With r²SCAN, we obtain for TiRhAl2 (P4mm) a c44 of 114.5 GPa.
Calculations on Rb5CuSb2 (R-3m) with r²SCAN+D3(BJ) yield a theoretical band gap of 1.22 eV.
Calculations on MgCd₄Se₅ (I4̄m2) with GGA-PBEsol yield an average volume per atom of 27.8 Å^3/atom.
With r²SCAN, we obtain for Ga3AlPSb3 (Cm) a hole effective mass (harmonic mean over directions) of 0.120 m₀.
With revTPSS, we obtain for TiPt2S2Se4 (P3m1) (remark: doubtful: it includes the strain energy of another functional's geometry) a formation enthalpy of -0.61 eV atom⁻¹.
With HSE, we obtain for YIn₂ScN₄ (Pm) (lattice parameters set to YIn₂GaN₄ values) a theoretical band gap of 2.14 eV.
With GGA-PBEsol, we obtain for LaPdGe₂Si (I4mm) a c33 of 151.7 GPa, a c44 of 57.57 GPa, an isotropically averaged Drude plasma energy of 4.764 eV, an in-plane Drude plasma frequency of 5.460 eV, a c-axis Drude plasma frequency of 2.908 eV and a ⟨ρλ⟩ (orientational average) of 18.64 10⁻¹⁶ Ω m².
With r²SCAN+D3(BJ), we obtain for Y₃Sc₂Al₂N₇ (I4/mmm) a formation enthalpy of -1.70 eV atom⁻¹.
Calculations on Li₃InAl₂Se₆ (I4̄) with r²SCAN yield a theoretical minimum vertical band gap of 2.899 eV.
With GGA-PBEsol, we obtain for In₅Ga₂Sb₃As₄ (R3m) (-1.2% axial strain in the [0001] direction) (remark: without LO-TO splitting) a top zone-centre optical mode of 243 cm⁻¹.
With PBEsol0+SOC, we obtain for RbCdInBr₆ (P312) a theoretical minimum vertical band gap of 4.353 eV.
With GGA-PBEsol, we obtain for SrCa₂Ag₂Zn (C2/m) a formation enthalpy of -0.22 eV atom⁻¹.
With r²SCAN+D3(BJ), we obtain for HgF (I4/mmm) (remark: without LO-TO splitting) a top zone-centre optical mode of 344 cm⁻¹.
Calculations on Ti₂Nb₂VN₅ (P3m1) with r²SCAN yield a ρ(300 K) of 67.3 uOhm cm.
Calculations on antiferroelectric NaCN (Pmmn) with DD-r²SCANH yield a theoretical band gap of 9.86 eV.
With r²SCAN, we obtain for GaSb₃STe₅ (R3m) (external pressure of 1 GPa) a theoretical band gap of 0.00 eV.